* Ni3MnFe2O8 (R-3m): r²SCAN volume 10.0 Å³/atom
* TaNiAl (Cmcm, no. 63): r2SCAN+rVV10 volume 13.7 Å³/atom
* In4P2S3 (Imm2, no. 44): r²SCAN volume 26.9 Å³/atom
* CsCr4O8 (I4/m): r2SCAN+U volume 11.3 Å³/atom
* Li6Cd3As4 (R3m): r²SCAN volume 18.7 Å³/atom
* Na4Ni3F12 (R-3): r2SCAN+U volume 11.9 Å³/atom
* FeCo3 (Fm-3m, no. 225): r²SCAN volume 11.2 Å³/atom
* NbVB4 (P6/mmm): r²SCAN volume 8.5 Å³/atom